DFT results

At the HISS+SOC level, stannite Ag2CdGeSe4 (1 0 0) (11.7 Å thin film) shows an E_vac − E_CBM of 4.90 eV.